First-principles data

We ran LAK on r²SCAN geometries on a Ga atom (bonded to 5 O; 3.66 Å from the defect) at interstitial H (charge +1; as a hydroxyl; nearest metals Zn at 2.4 Å, In at 2.7 Å, In at 2.8 Å, Zn at 2.9 Å and Ga at 3.2 Å) in amorphous phase of In-Ga-Zn-O with 1:4:1 cation stoichiometry (remark: such values missed their lab check; a learned potential made the glass) and found that its gallium-71 quadrupolar coupling C_Q is 9.5 MHz.
When an extra Ag atom in organosilicate glass (SiCOH) with one methyl group to each Si (q = +2, ensemble mean over amorphous models, lowest-energy site in each) is calculated with DFT (r2SCAN) (remark: this method missed its lab check; the glass is a bond-switching model), the separation of the silver atom from its closest neighbor is 2.21 Å.